With r2SCAN+rVV10, we obtain for (Al_Mg)_2(V_Mg)_1 in rock-salt MgO, 16-f.u. cell (lowest-energy configuration in the search, zero-stress geometry, symmetry I4/mmm) (remark: not checked against measurements) a mean bond length of Mg of 2.081 Å, a shortest bond of Mg of 1.957 Å, an effective coordination number of Mg of 5.9, a largest displacement of Mg from its ideal site of 0.06 Å, a mean bond length of Al of 1.930 Å and a shortest bond of Al of 1.838 Å.

Calculations on a periodic (111) heterostructure of alternating B1-phase MgO and ZnO layers (3 cation layers alternating with 1, no applied stress, R-3m space group) with r2SCAN+rVV10 (remark: not checked against measurements) yield a mean bond length of Mg of 2.094 Å, a shortest bond of Mg of 2.084 Å, an effective coordination number of Mg of 6, a largest displacement of Mg from its ideal site of 0.01 Å, a mean bond length of Zn of 2.129 Å and a shortest bond of Zn of 2.129 Å.